Relaxed structures from a DFT study of Cd on Al's site at the Al core of the 30° Shockley partial in AlP (F-43m)

They can include metastable forms and reference structures, such as a clean host or a free molecule. Learned potentials proposed many of the starting structures, and made any amorphous part.

The host alone in the dipole's cell (288 Al and 288 P atoms), relaxed in r2SCAN:
576
Lattice="20.7067 -18.9869 0.9243 19.6401 18.9869 -0.847 0 0 15.4947" pbc="T T T"
P 12.066 9.083 -0.364
Al 27.742 9.869 -0.306
P 16.6 5.922 -0.2
P 23.321 5.913 -0.172
Al 18.842 6.704 -0.169
Al 25.551 6.698 -0.226
P 18.815 9.074 -0.182
P 25.519 9.068 -0.229
Al 14.32 9.866 -0.248
Al 21.054 9.859 -0.178
P 14.346 12.241 -0.223
Al 23.286 13.017 -0.173
Al 23.39 3.543 -0.117
Al 16.668 3.556 -0.135
P 21.055 12.23 -0.143
Al 16.595 13.029 -0.15
P 16.66 15.401 -0.063
P 23.308 15.389 -0.099
Al 14.694 0.403 0.037
Al 21.281 0.385 0.026
Al 18.909 16.206 -0.042
P 12.531 -0.445 0.127
Al 25.949 -2.759 0.215
Al 12.556 -2.82 0.273
P 28.296 -6.704 0.369
Al 10.36 -6.081 0.449
P 30.562 -3.472 0.36
Al 30.542 -5.866 0.457
P 10.396 -3.754 0.453
P 8.101 -6.762 0.571
Al 5.882 -2.794 0.683
Al 32.832 -2.721 0.792
P 5.933 -0.411 0.816
Al 3.775 0.428 0.922
P 39.81 -0.406 1.026
Al 37.589 0.395 1.088
P 33.004 -0.366 1.177
P 4.088 2.784 1.161
Al 6.363 3.554 1.225
P 6.42 5.925 1.325
Al 33.314 3.614 1.415
P 33.352 5.978 1.455
Al 8.681 6.688 1.499
P 9.254 -0.593 1.613
P 11.029 2.715 1.607
P 31.087 2.92 1.57
P 13.215 5.919 1.647
Al 28.885 6.758 1.598
P 28.869 9.119 1.615
Al 10.942 9.901 1.552
Al 13.27 3.548 1.72
P 26.674 5.925 1.704
Al 15.464 6.706 1.725
P 15.448 9.078 1.701
Al 24.404 9.854 1.716
P 24.397 12.225 1.747
P 29.004 -0.419 1.848
P 17.796 2.759 1.823
P 24.512 2.756 1.825
Al 20.033 3.545 1.834
Al 26.734 3.551 1.758
P 19.966 5.915 1.775
Al 22.202 6.7 1.765
P 22.171 9.07 1.755
Al 17.694 9.864 1.753
P 17.709 12.237 1.788
Al 19.949 13.027 1.804
Al 24.648 0.387 1.934
P 20.002 15.401 1.888
Al 22.238 16.205 1.865
P 15.72 -0.399 2.028
P 22.423 -0.407 1.966
Al 11.359 0.385 1.981
Al 17.943 0.394 1.98
P 18.093 -16.216 2.128
Al 20.325 -15.417 2.09
P 20.328 -3.56 2.102
Al 15.851 -2.769 2.133
Al 22.563 -2.773 2.105
P 20.392 -13.044 2.166
Al 22.632 -12.255 2.175
Al 15.938 -12.238 2.225
P 15.942 -9.869 2.249
P 22.656 -9.881 2.201
Al 18.174 -9.086 2.205
Al 24.9 -9.095 2.243
P 18.152 -6.715 2.188
P 24.893 -6.722 2.215
Al 20.387 -5.93 2.171
P 13.634 -3.572 2.231
P 27.096 -3.558 2.19
Al 29.337 -2.732 2.227
Al 31.063 0.645 2.17
Al 13.675 -5.945 2.269
Al 27.138 -5.927 2.283
Al 9.225 -2.899 2.305
P 29.409 -9.909 2.38
Al 11.469 -9.111 2.378
P 11.455 -6.747 2.41
P 31.668 -6.696 2.424
Al 6.982 -5.98 2.518
Al 33.929 -5.936 2.628
P 6.998 -3.614 2.57
Al 7.243 0.396 2.625
P 33.983 -3.564 2.713
Al 36.252 -2.781 2.805
P 2.749 -0.406 2.869
Al 0.536 0.403 2.925
P 36.466 -0.413 3.002
Al 34.244 0.365 3.101
P 7.544 2.718 3.146
P 34.392 2.757 3.318
Al 32.239 6.745 3.412
Al 9.825 3.463 3.48
Al 30.033 3.678 3.542
P 9.819 5.857 3.463
P 29.993 6.029 3.529
P 12.066 9.081 3.511
Al 12.064 6.694 3.563
Al 25.555 6.71 3.645
P 25.526 9.081 3.643
Al 14.317 9.87 3.627
Al 27.751 9.883 3.565
P 14.405 2.754 3.696
P 27.854 2.758 3.686
Al 16.656 3.543 3.743
P 16.594 5.914 3.675
P 23.326 5.917 3.699
Al 18.839 6.701 3.706
P 18.817 9.073 3.691
Al 21.056 9.862 3.696
P 14.338 12.247 3.652
P 21.067 12.236 3.73
Al 16.588 13.03 3.727
Al 23.301 13.028 3.7
Al 27.964 0.371 3.819
P 21.163 2.756 3.779
Al 23.39 3.546 3.754
P 16.643 15.402 3.818
P 23.358 15.407 3.772
Al 18.891 16.204 3.835
P 19.086 -0.405 3.91
P 25.74 -0.407 3.901
Al 14.538 0.393 3.932
Al 21.304 0.388 3.891
P 21.433 -16.21 4.021
Al 23.679 -15.413 4.03
Al 19.204 -2.772 4.031
P 12.278 -0.409 4.047
Al 16.974 -15.424 4.078
P 17.04 -13.046 4.147
P 23.752 -13.041 4.114
Al 19.272 -12.253 4.111
P 19.29 -9.879 4.139
Al 21.528 -9.091 4.135
P 21.513 -6.719 4.115
Al 17.033 -5.933 4.127
Al 23.755 -5.934 4.139
P 16.98 -3.564 4.064
P 23.699 -3.565 4.063
Al 25.94 -2.766 4.096
Al 26.002 -12.255 4.177
P 26.035 -9.878 4.193
Al 14.827 -9.093 4.198
P 14.807 -6.726 4.19
P 28.299 -6.699 4.242
P 30.574 -3.46 4.229
Al 12.492 -2.776 4.152
P 12.602 -9.885 4.284
Al 28.286 -9.086 4.294
Al 10.306 -5.92 4.33
Al 30.546 -5.86 4.329
P 10.258 -3.511 4.342
P 8.094 -6.737 4.444
Al 5.957 -2.791 4.551
P 6.227 -0.415 4.642
Al 32.867 -2.749 4.655
Al 3.96 0.395 4.768
Al 31.127 0.644 4.763
P 39.748 -0.407 4.91
Al 37.533 0.397 4.978
P 4.12 2.765 5.026
P 33.195 -0.427 5.071
Al 6.382 3.542 5.081
P 6.429 5.918 5.187
Al 33.337 3.62 5.281
P 33.36 5.982 5.332
Al 8.685 6.688 5.365
Al 10.942 9.902 5.424
P 10.984 2.685 5.508
P 31.129 2.901 5.456
P 13.203 5.9 5.525
Al 28.879 6.766 5.48
P 28.867 9.124 5.49
Al 13.245 3.523 5.604
Al 26.724 3.554 5.61
P 19.968 5.914 5.648
P 26.669 5.928 5.574
Al 15.456 6.697 5.598
Al 22.203 6.698 5.637
P 15.445 9.071 5.572
P 22.17 9.068 5.629
Al 17.692 9.86 5.625
Al 24.403 9.85 5.59
P 24.392 12.219 5.626
P 17.802 2.759 5.694
P 24.503 2.757 5.695
Al 20.038 3.545 5.706
P 17.71 12.233 5.658
Al 19.95 13.027 5.673
Al 22.243 16.209 5.723
P 15.738 -0.406 5.838
P 22.402 -0.41 5.849
P 29.183 -0.355 5.752
Al 17.955 0.393 5.822
Al 24.619 0.387 5.818
P 20.007 15.401 5.751
P 18.078 -16.215 6.002
Al 20.313 -15.415 5.965
P 20.388 -13.042 6.04
Al 22.627 -12.247 6.049
Al 20.385 -5.931 6.048
P 20.325 -3.561 5.983
Al 15.852 -2.774 5.989
Al 22.559 -2.775 5.983
Al 15.944 -12.234 6.099
P 15.944 -9.866 6.129
P 22.657 -9.874 6.075
Al 18.175 -9.084 6.081
Al 24.903 -9.088 6.119
P 18.151 -6.714 6.068
P 24.901 -6.713 6.089
Al 13.679 -5.951 6.126
P 13.636 -3.581 6.062
P 27.12 -3.537 6.061
Al 29.366 -2.696 6.1
Al 11.236 0.375 6.066
Al 11.469 -9.115 6.219
P 11.457 -6.753 6.214
Al 27.148 -5.913 6.156
P 29.41 -9.91 6.251
P 31.666 -6.695 6.298
Al 6.977 -5.991 6.405
Al 9.196 -2.894 6.406
Al 33.925 -5.934 6.511
P 6.976 -3.63 6.483
P 33.972 -3.562 6.61
Al 36.239 -2.774 6.69
P 2.773 -0.398 6.672
Al 7.118 0.418 6.715
Al 0.554 0.404 6.752
P 36.429 -0.404 6.916
Al 34.208 0.414 7.037
P 7.505 2.754 7.042
P 9.206 -0.584 7.085
P 34.396 2.786 7.203
P 9.811 5.871 7.339
Al 32.233 6.755 7.284
Al 9.801 3.482 7.368
Al 30.009 3.634 7.392
P 29.998 5.998 7.394
Al 12.061 6.697 7.436
P 12.066 9.083 7.383
Al 27.742 9.869 7.442
P 16.6 5.922 7.547
Al 25.551 6.698 7.521
P 25.519 9.068 7.518
Al 14.32 9.866 7.5
P 14.346 12.241 7.524
Al 27.986 0.416 7.637
P 14.43 2.757 7.566
P 27.824 2.781 7.55
Al 23.39 3.543 7.63
Al 16.668 3.556 7.613
P 23.321 5.913 7.575
Al 18.842 6.704 7.578
P 18.815 9.074 7.565
Al 21.054 9.859 7.569
P 21.055 12.23 7.604
Al 16.595 13.029 7.597
Al 23.286 13.017 7.574
P 23.308 15.389 7.649
P 25.767 -0.398 7.748
P 21.16 2.753 7.656
P 16.66 15.401 7.685
Al 18.909 16.206 7.705
P 19.052 -0.401 7.791
Al 14.694 0.403 7.785
Al 21.281 0.385 7.773
P 21.439 -16.211 7.885
Al 23.686 -15.415 7.89
P 16.961 -3.557 7.94
P 23.708 -3.56 7.935
Al 19.191 -2.769 7.906
P 12.532 -0.445 7.874
Al 16.981 -15.417 7.959
P 17.043 -13.041 8.023
P 23.754 -13.043 7.979
Al 19.275 -12.251 7.987
Al 26.006 -12.265 8.044
P 19.294 -9.877 8.013
Al 21.531 -9.089 8.01
P 21.518 -6.717 7.989
Al 17.022 -5.929 8.002
Al 23.759 -5.93 8.011
Al 12.556 -2.821 8.02
Al 25.949 -2.759 7.963
P 26.036 -9.886 8.064
Al 14.816 -9.087 8.073
P 14.791 -6.716 8.067
P 28.296 -6.704 8.116
P 30.562 -3.472 8.107
P 12.583 -9.862 8.158
Al 28.285 -9.091 8.166
Al 10.36 -6.081 8.196
Al 30.542 -5.866 8.204
P 10.396 -3.754 8.201
P 8.101 -6.762 8.318
Al 5.882 -2.794 8.43
Al 32.832 -2.721 8.54
P 5.933 -0.411 8.563
Al 3.775 0.428 8.67
P 39.81 -0.406 8.773
Al 37.589 0.395 8.835
P 33.005 -0.366 8.925
P 4.088 2.784 8.908
Al 6.363 3.554 8.972
P 6.42 5.925 9.072
Al 33.314 3.614 9.163
P 33.352 5.978 9.202
Al 8.681 6.688 9.246
P 31.087 2.92 9.317
Al 28.884 6.758 9.345
Al 10.942 9.901 9.299
P 9.254 -0.593 9.361
P 11.029 2.715 9.355
P 13.215 5.919 9.394
P 15.448 9.078 9.448
P 28.869 9.119 9.363
Al 13.27 3.548 9.468
Al 26.734 3.551 9.506
P 19.966 5.915 9.522
P 26.674 5.925 9.452
Al 15.464 6.706 9.472
Al 22.202 6.7 9.512
P 22.171 9.07 9.502
Al 17.694 9.864 9.5
Al 24.404 9.854 9.463
P 17.709 12.237 9.535
P 24.397 12.225 9.495
P 29.005 -0.419 9.595
P 17.796 2.759 9.571
P 24.512 2.756 9.572
Al 20.033 3.545 9.581
Al 19.949 13.027 9.551
P 20.002 15.401 9.635
Al 22.238 16.205 9.612
P 22.423 -0.407 9.713
Al 11.359 0.385 9.729
Al 17.943 0.394 9.727
Al 24.648 0.387 9.681
Al 20.325 -15.417 9.837
P 20.328 -3.56 9.85
P 15.72 -0.399 9.775
P 18.093 -16.216 9.875
P 20.392 -13.044 9.914
Al 22.632 -12.255 9.922
P 22.656 -9.881 9.949
P 18.152 -6.715 9.935
Al 20.387 -5.93 9.918
P 27.096 -3.558 9.937
Al 15.852 -2.769 9.88
Al 22.563 -2.774 9.853
Al 31.064 0.645 9.917
Al 15.938 -12.238 9.972
P 15.942 -9.869 9.997
Al 18.174 -9.086 9.952
Al 24.9 -9.095 9.991
P 24.893 -6.722 9.962
Al 13.676 -5.945 10.017
Al 27.138 -5.927 10.03
P 13.634 -3.572 9.978
Al 29.337 -2.732 9.975
P 29.409 -9.909 10.128
Al 11.469 -9.111 10.125
Al 9.225 -2.899 10.052
P 11.455 -6.747 10.157
P 31.668 -6.696 10.172
Al 6.982 -5.98 10.266
P 6.998 -3.614 10.317
Al 33.929 -5.936 10.375
Al 7.243 0.396 10.372
P 33.983 -3.564 10.46
Al 36.252 -2.781 10.552
P 2.749 -0.406 10.617
P 36.466 -0.413 10.75
Al 0.536 0.403 10.672
Al 34.245 0.365 10.849
P 7.543 2.718 10.893
P 34.392 2.757 11.065
Al 9.825 3.463 11.228
P 9.819 5.857 11.21
Al 32.239 6.745 11.159
Al 30.033 3.678 11.289
P 29.993 6.029 11.277
Al 12.064 6.694 11.31
P 12.066 9.081 11.258
Al 27.751 9.883 11.312
P 14.405 2.754 11.443
P 27.854 2.758 11.434
P 16.594 5.914 11.422
P 23.326 5.917 11.447
Al 25.555 6.71 11.392
P 18.817 9.073 11.439
P 25.526 9.081 11.39
Al 14.317 9.87 11.375
Al 21.056 9.862 11.443
P 14.338 12.247 11.4
Al 23.301 13.028 11.447
P 21.163 2.756 11.526
Al 16.656 3.543 11.49
Al 23.39 3.546 11.501
Al 18.839 6.701 11.453
P 21.067 12.236 11.477
Al 16.588 13.03 11.474
P 23.358 15.407 11.52
P 25.74 -0.407 11.648
Al 21.304 0.388 11.639
Al 27.964 0.371 11.567
P 16.643 15.402 11.566
Al 18.891 16.204 11.582
P 19.086 -0.404 11.657
Al 14.538 0.393 11.679
P 21.433 -16.21 11.768
Al 16.974 -15.424 11.825
Al 23.679 -15.413 11.777
P 16.98 -3.564 11.812
P 23.699 -3.565 11.811
Al 19.204 -2.772 11.779
Al 25.94 -2.766 11.844
P 12.278 -0.409 11.795
P 17.04 -13.046 11.894
P 23.752 -13.041 11.862
Al 19.272 -12.253 11.858
Al 26.001 -12.255 11.924
P 19.29 -9.879 11.886
P 26.035 -9.878 11.94
Al 14.827 -9.093 11.945
Al 21.528 -9.091 11.882
P 14.807 -6.726 11.937
P 21.513 -6.719 11.863
Al 17.033 -5.933 11.874
Al 23.755 -5.934 11.886
Al 12.492 -2.776 11.899
P 12.602 -9.885 12.031
Al 28.286 -9.086 12.041
P 28.299 -6.699 11.99
P 30.574 -3.46 11.977
Al 10.306 -5.92 12.078
Al 30.546 -5.86 12.076
P 10.258 -3.511 12.09
P 8.094 -6.737 12.191
Al 5.957 -2.791 12.299
Al 32.867 -2.749 12.402
P 6.227 -0.415 12.389
Al 3.96 0.395 12.516
Al 31.127 0.644 12.51
P 39.748 -0.407 12.657
Al 37.533 0.397 12.725
P 33.195 -0.428 12.818
P 4.12 2.765 12.773
Al 6.382 3.542 12.829
P 6.429 5.918 12.934
Al 33.337 3.62 13.028
P 33.36 5.982 13.079
Al 8.685 6.688 13.113
P 31.129 2.901 13.203
Al 28.879 6.766 13.227
P 28.867 9.124 13.237
Al 10.942 9.902 13.171
P 10.984 2.685 13.255
P 13.203 5.9 13.272
P 26.669 5.928 13.322
Al 15.456 6.697 13.345
P 15.445 9.071 13.32
Al 24.403 9.85 13.338
P 17.802 2.759 13.441
P 24.503 2.757 13.442
Al 13.245 3.523 13.352
Al 26.724 3.554 13.357
P 19.968 5.914 13.395
Al 22.203 6.698 13.384
P 22.17 9.068 13.376
Al 17.692 9.86 13.372
P 17.71 12.233 13.405
P 24.392 12.219 13.373
Al 19.95 13.027 13.421
P 29.183 -0.355 13.5
Al 20.038 3.545 13.454
P 20.007 15.401 13.498
Al 22.243 16.209 13.47
P 15.738 -0.406 13.586
P 22.402 -0.41 13.597
Al 17.955 0.393 13.57
Al 24.619 0.387 13.566
P 18.078 -16.215 13.749
Al 20.314 -15.415 13.712
P 20.325 -3.561 13.73
Al 15.852 -2.774 13.736
Al 22.559 -2.775 13.73
P 20.388 -13.042 13.788
Al 15.944 -12.234 13.846
Al 22.627 -12.247 13.796
P 22.657 -9.874 13.822
Al 18.175 -9.084 13.829
P 18.151 -6.714 13.815
P 24.901 -6.713 13.836
Al 20.386 -5.931 13.795
P 13.636 -3.581 13.81
P 27.12 -3.537 13.808
Al 29.367 -2.696 13.848
Al 11.235 0.375 13.814
P 15.944 -9.866 13.877
Al 24.903 -9.088 13.866
Al 13.68 -5.951 13.873
Al 27.148 -5.913 13.903
P 29.41 -9.91 13.999
Al 11.469 -9.115 13.966
P 11.457 -6.753 13.962
P 31.666 -6.695 14.045
Al 6.977 -5.991 14.152
P 6.976 -3.63 14.231
Al 9.196 -2.894 14.153
Al 33.925 -5.934 14.258
P 33.972 -3.562 14.357
Al 36.239 -2.774 14.437
P 2.773 -0.398 14.42
Al 0.554 0.404 14.5
Al 7.118 0.418 14.462
P 36.429 -0.404 14.663
P 9.206 -0.584 14.832
Al 34.208 0.414 14.784
P 7.505 2.754 14.789
P 34.396 2.786 14.951
Al 32.233 6.755 15.031
Al 9.801 3.482 15.116
Al 30.009 3.634 15.139
P 9.811 5.871 15.086
P 29.998 5.998 15.141
Al 12.061 6.697 15.184
P 14.43 2.757 15.313
P 27.824 2.781 15.298
Al 27.987 0.416 15.384
P 21.16 2.753 15.403
P 19.052 -0.401 15.538
P 25.767 -0.398 15.495
P 21.439 -16.211 15.632
Al 23.686 -15.415 15.637
Al 16.981 -15.417 15.707
P 23.754 -13.043 15.726
Al 19.275 -12.251 15.734
P 21.518 -6.717 15.736
Al 17.022 -5.929 15.75
P 16.961 -3.557 15.688
P 23.708 -3.56 15.682
Al 19.191 -2.769 15.653
P 17.043 -13.042 15.771
Al 26.006 -12.265 15.791
P 19.294 -9.877 15.761
P 26.036 -9.886 15.811
Al 14.816 -9.087 15.82
Al 21.531 -9.089 15.757
P 14.791 -6.716 15.814
Al 23.759 -5.93 15.759
P 12.583 -9.862 15.905
Al 28.285 -9.091 15.913
